Task: estimate the optB88-vdW//rev-vdW-DF2 result for the reaction Ir(EtCp)(chd)* → Ir(chd)* + (EtCp)* on Ir(111) precovered with 5.6 NH per nm² (1.61 nm² cell, chd: 1,3-cyclohexadiene) (remark: the same calculation in rev-vdW-DF2 missed its lab check on clean surfaces' barriers; counts from the reactant's rearranged layer; the top may be too high, as its layer is in a higher form than the reactant's; the search may have missed a lower arrangement of the layer; the path may rise further; only an estimate, as no saddle converged).
Answer: transition-state energy relative to the gas-phase reactant 0.42 eV

Q: What does r²SCAN+rVV10//rev-vdW-DF2 give for the reaction Mo(PhEt)2* → Mo(cyclo[C(CHCH3)CHCHCHCHCH])(PhEt)* + H* on Mo(110) precovered with 9.1 CO per nm² (1.75 nm² cell, PhEt: ethylbenzene) (remark: the same calculation in rev-vdW-DF2 missed its lab check on clean surfaces' barriers; any barrier to entering the layer is left out)?
A: The transition-state energy relative to the gas-phase reactant is -1.77 eV.

Task: estimate the optB88-vdW//rev-vdW-DF2 result for the HCOOH* → COOH* + H* step on an Ru(0001) slab with 1.9 chd per nm² already adsorbed (1.59 nm² cell, chd: 1,3-cyclohexadiene) (remark: the same calculation in rev-vdW-DF2 missed its lab check on clean surfaces' barriers; any barrier to entering the layer is left out).
Answer: transition-state energy relative to the gas-phase reactant -0.52 eV

Q: What does optB88-vdW//rev-vdW-DF2 give for the reaction RhCl(PF3)2* → Rh(PF3)2* + Cl* on Rh(111) precovered with 11.4 Al per nm² (1.57 nm² cell) (remark: the same calculation in rev-vdW-DF2 missed its lab check on clean surfaces' barriers; the surface itself rearranges; counts from the reactant's rearranged layer; the top may be too high, as its layer is in a higher form than the reactant's; the search may have missed a lower arrangement of the layer)?
A: The transition-state energy relative to the gas-phase reactant is -4.53 eV.